## TiO2(001) (anatase, initially bare) after HBr adsorption to a surface coverage of 7.0 per square nanometer, 1.28 nm² cell
r2SCAN+rVV10 results
remark: a rebuilt layer, which a real surface needn't reach; from a provisional projection; the starting surface has a lower form
bond-averaged Br-H ICOHP for added Br atoms with H coordination number 1: -6.54 eV
mean Br-H bond order (ICOBI) for added Br bonded to 1 H: 0.86